crystal	symmetry	theory	result	observed
cubic Ba2CrNpO6	Fm-3m	r²SCAN+U	D_calc 7.67 g cm⁻³	-
tetragonal potassium hydrosulfide	P4/nmm	r²SCAN	D_calc 1.78 g cm⁻³; energy above the convex hull of competing phases 42 meV atom⁻¹; E_coh 2.92 eV/atom	KHS (hexagonal, R-3m): density = 1.69 g/cm³ (298 K)